Simulation summary

rock-salt ScN in Fm-3m by MACE-MPA-0 (machine-learned potential) -> shear modulus (Hill average) 164.3 GPa, Young's modulus (Hill average) 383.8 GPa, elastic constant C11 387.8 GPa, elastic constant C12 94.81 GPa, elastic constant C44 177.5 GPa, Poisson's ratio (Hill average) 0.168